Simulation summary

Calculations on tetragonal Ta₄CBr (space group P4mm) with MACE-MPA-0 (machine-learned potential) yield a c44 of 26.10 GPa, a Poisson's ratio from the Hill-averaged bulk and shear moduli of 0.326, a polycrystalline longitudinal elastic wave velocity vl of 3.666 km/s, a transverse sound velocity vt of the polycrystalline aggregate of 1.864 km/s and an elastic Debye temperature θD of 241.9 K.
Calculations on tetragonal LaTiAl₂O₆ (space group P4/mmm) with SevenNet-0 (machine-learned potential) yield a c44 of 74.18 GPa.
Experiment gives NiAl (Pm-3m) a C44 of 112.1 GPa (B2) and a Poisson's ratio of 0.313 (298 K). With RPBE, we obtain for B2 nickel monoaluminide a c44 of 113.4 GPa, a Poisson's ratio from the Hill-averaged bulk and shear moduli of 0.301, a polycrystalline longitudinal elastic wave velocity vl of 6.400 km/s, a transverse sound velocity vt of the polycrystalline aggregate of 3.412 km/s and an elastic Debye temperature θD of 490.4 K.
With PET-OMat-S (machine-learned potential), we obtain for hexagonal MgCuP (space group P6̄2m) a c44 of 37.88 GPa.
Calculations on tetragonal ZrRuPtSi₂ (space group I4̄m2) with PET-OMat-S (machine-learned potential) yield a c44 of 69.17 GPa, a Poisson's ratio from the Hill-averaged bulk and shear moduli of 0.302, a polycrystalline longitudinal elastic wave velocity vl of 5.679 km/s, a transverse sound velocity vt of the polycrystalline aggregate of 3.027 km/s and an elastic Debye temperature θD of 400.9 K.
With PET-OMAD-S (machine-learned potential), we obtain for rhombohedral ScAlP₂ (space group R3̄m) a c44 of 48.51 GPa, a Poisson's ratio from the Hill-averaged bulk and shear moduli of 0.289, a polycrystalline longitudinal elastic wave velocity vl of 7.266 km/s, a transverse sound velocity vt of the polycrystalline aggregate of 3.955 km/s and an elastic Debye temperature θD of 509.9 K.
Calculations on SiSn (space group R-3m) with GFN1-xTB (tight binding) yield a c44 of 12.67 GPa, a Poisson's ratio from the Hill-averaged bulk and shear moduli of 0.364, an empirical-model Hv of 2.384 GPa, a polycrystalline longitudinal elastic wave velocity vl of 4.000 km/s, a transverse sound velocity vt of the polycrystalline aggregate of 1.852 km/s and an elastic Debye temperature θD of 208.4 K.
Calculations on trigonal ordered AlP₀.₂₅As₀.₇₅ (space group P3m1) with GFN1-xTB (tight binding) yield a c44 of 24.08 GPa, a Poisson's ratio from the Hill-averaged bulk and shear moduli of 0.307, an empirical-model Hv of 4.542 GPa, a polycrystalline longitudinal elastic wave velocity vl of 5.553 km/s, a transverse sound velocity vt of the polycrystalline aggregate of 2.930 km/s and an elastic Debye temperature θD of 350.5 K.
Calculations on tetragonal MnFeCo₃Ni₃ (space group P4mm) with MEAM (force field) yield a c44 of 93.01 GPa, a Poisson's ratio from the Hill-averaged bulk and shear moduli of 0.317, a polycrystalline longitudinal elastic wave velocity vl of 5.871 km/s, a transverse sound velocity vt of the polycrystalline aggregate of 3.039 km/s and an elastic Debye temperature θD of 452.4 K.
With PET-OMAD-S (machine-learned potential), we obtain for hexagonal SbIn₂Bi₃ (space group P6̄m2) a c44 of 20.55 GPa and a Poisson's ratio from the Hill-averaged bulk and shear moduli of 0.435.
With PET-MAD-S 1.6 (machine-learned potential), we obtain for rhombohedral GaBNAs (space group R3m) a c44 of 71.32 GPa.
With SevenNet-l3i5 (machine-learned potential), we obtain for trigonal PtPb₂ (space group P31m) a c44 of 8.01 GPa, a Γ-point frequency of the computational cell's topmost phonon branch of 126.9 cm⁻¹, a Poisson's ratio from the Hill-averaged bulk and shear moduli of 0.352, a polycrystalline longitudinal elastic wave velocity vl of 1.728 km/s, a transverse sound velocity vt of the polycrystalline aggregate of 0.826 km/s and an elastic Debye temperature θD of 91.95 K.
With DFT-PBEsol, we obtain for L12 Cu₃Al a c44 of 100.6 GPa and a Poisson's ratio from the Hill-averaged bulk and shear moduli of 0.348.
Calculations on rhombohedral MgZn₃SnO₆ (space group R3m) with SevenNet-l3i5 (machine-learned potential) yield a c44 of 48.25 GPa.
With SevenNet-l3i5 (machine-learned potential), we obtain for SrMg4Zr (space group P-6m2) a c44 of 12.01 GPa.
When CdGa2S4 (phase not stated) is measured, the Debye temperature is 394 K (100 K, calorimetric, effective value from heat capacity at the stated temperature). Calculations on defect chalcopyrite cadmium thiogallate with MACE-MPA-0 (machine-learned potential) yield a c44 of 32.42 GPa, a Poisson's ratio from the Hill-averaged bulk and shear moduli of 0.260, a polycrystalline longitudinal elastic wave velocity vl of 4.269 km/s, a transverse sound velocity vt of the polycrystalline aggregate of 2.430 km/s and an elastic Debye temperature θD of 280.4 K.